Simulation summary

At the PBEsol level, L10 FeNi (space group P4/mmm) (-3% uniaxial strain along [110], other dimensions held) (remark: without LO-TO splitting) shows a highest optical phonon frequency at Γ of 316 cm-1.